- AuBe (P213): SevenNet-l3i5 (machine-learned potential) ΔE_f -0.15 eV per atom
- Ir1 Ni1 Si2 (Pmm2, No. 25): GGA-PBEsol ΔE_f -0.59 eV per atom
- Ca2 O6 S1 Se1 (Pmn2₁, No. 31): MACE-MPA-0 (machine-learned potential) ΔE_f -2.15 eV per atom
- Br1 Cl5 Cs2 Ti1 (I4mm, No. 107): GGA-PBE (remark: doubtful: it includes the strain energy of another functional's geometry) ΔE_f -1.80 eV per atom
- Ru2 Si2 Y1 (I4/mmm, No. 139): r²SCAN (remark: doubtful: it includes the strain energy of another functional's geometry) ΔE_f -0.98 eV per atom
- Ag2BiNbO6 (R3): GGA-PBE ΔE_f -1.14 eV per atom
- Br6 Ca1 Cs1 Rb1 Zn1 (F-43m, No. 216): PBE+D3 ΔE_f -1.88 eV per atom
- Sr2CaMgC4O12 (Pm): SevenNet-l3i5 (machine-learned potential) ΔE_f -2.20 eV per atom
- Pt8GeSi3 (C2/m): GGA-PBEsol ΔE_f -0.66 eV per atom
- Ir1 Li1 O6 Sr3 (R-3c, No. 167): MACE-MPA-0 (machine-learned potential) ΔE_f -2.28 eV per atom
- ordered InP₀.₂As₀.₆Sb₀.₂ (R3m, No. 160): GGA-PBEsol ΔE_f -0.15 eV per atom
- W6Mo (C2/m): PET-OMat-S (machine-learned potential) ΔE_f 0.00 eV per atom